First-principles data

Ba3MoWO9 in R3c by PET-OMAD-S (machine-learned potential) => polycrystalline transverse sound velocity 2.013 km/s, θ_D from elastic constants 275.8 K
(100) YCo2Si2 surface in I4/mmm, 5.7 Å thick layer by r2SCAN meta-GGA => avg. NN distance r_NN 2.361 angstrom, slab thickness d between the centres of the outermost atoms 3.975 angstrom, smallest interatomic separation 2.176 angstrom
HfAsO4F in C2/m, neutral As interstitial, 28-atom cell by r2SCAN meta-GGA => net magnetic moment of the simulation cell (spin only) 1 μB, maximum site-projected spin moment 0.202 μB
PdSnSe3, phosphorus atom occupying a selenium lattice site (PSe) (next to 3 Pd) in a sheet, substitution level 1/12 by r2SCAN meta-GGA => vacuum work function 5.4 eV
TiNbCAs in P-3m1, neutral carbon-on-titanium antisite (CTi), 32-atom host supercell, chemical potentials taken from the elemental phases by DFT (PBEsol) => formation enthalpy 6.9 eV
BaCuO2 in P3_121, neutral helium interstitial (He_i), 36-atom supercell by mBEEF => electronic density of states near the Fermi level (within about 0.4 eV) 0.487 states/eV per atom
SrPdZnGe2 in I-4m2, platinum atom occupying a palladium lattice site (PtPd), substitution level 1/5 by DFT (PBEsol) => electronic density of states near the Fermi level (within about 0.4 eV) 0.336 states/eV per atom
Ti3InN in R-3m, silver atom occupying a titanium lattice site (AgTi), substitution level 1/21 by HSE06 hybrid DFT => calculated energy gap between occupied and unoccupied states 0.000 eV